compound	case	theory	remark	result
amorphous SiCN:H with a hydrogen content of 39 at.% (simulation cell Si36N22C28H54)	one HF molecule, most stable location in one simulation box, center-to-nearest-atom distance in undisturbed glass: 1.75 Å, shortest contact: H···N 1.49 Å	r2SCAN+rVV10	not checked against measurements; the glass is a bond-switching model; for the intact gas, which may also react with the glass	gas insertion energy E_ins (w.r.t. the free gas, negative for binding) -0.80 eV; ZPE correction to E_sol 0.05 eV
the product complex of the gas-phase ligand exchange NbF5 + Al(C2H5)3 → Nb(C2H5)F4 + Al(C2H5)2F	singlet	PW6B95-D3(BJ)//ωB97X-D3(BJ)	not checked against measurements	298 K enthalpy referenced to the isolated reactants -183.4 kJ/mol
InGaZnO4 with an amorphous structure	O atom (bonded to 2 In and 2 Zn; 3.15 Å from the defect) at an O vacancy (charge +2; the missing O was bonded to 3 In and 1 Zn; nearest metals In at 2.2 Å, In at 2.4 Å, Zn at 2.5 Å, In at 2.5 Å and Zn at 3.1 Å)	r2SCAN	not checked against measurements; a learned potential made the glass; without the cell's charged background, about 0.2 eV higher per unit of positive charge; with the core hole its sign may differ	O 1s XPS binding energy shift (initial-state approximation) referenced to the mean of all O sites in the defect-free film 0.37 eV; ΔE_B(O 1s, initial state) with respect to the same site in the defect-free cell 0.45 eV
a-In-Ga-O (cation ratio In:Ga = 1:2)	O atom (bonded to 2 In and 2 Ga; 2.43 Å from the defect) at an O vacancy (charge +2; the missing O was bonded to 1 In and 2 Ga; nearest metals In at 1.9 Å, Ga at 2.0 Å, Ga at 2.1 Å, In at 3.3 Å and In at 3.4 Å)	r2SCAN	not checked against measurements; a learned potential made the glass; includes a lasting rearrangement of the glass; without the cell's charged background, about 0.2 eV higher per unit of positive charge; with the core hole its sign may differ	O 1s XPS binding energy shift (initial-state approximation) referenced to the mean of all O sites in the defect-free film 0.71 eV; ΔE_B(O 1s, initial state) with respect to the same site in the defect-free cell 0.75 eV